Antimony-121 Mössbauer spectra of BaSb$_{2}$B$_{4}$O$_{12}$ [C2/c] was studied in r2SCAN, where its average isomer shift relative to InSb equals 8.93 mm/s.